First-principles data

With HSE06 hybrid DFT, we obtain for rhombohedral Ga5N2As3 [R3m] a volume of 18 Å³ per atom.

With DFT (PBEsol), we obtain for infinite-layer CaCuO2 (-1.5% strain applied along the [110] axis) a volume of 11 Å³ per atom.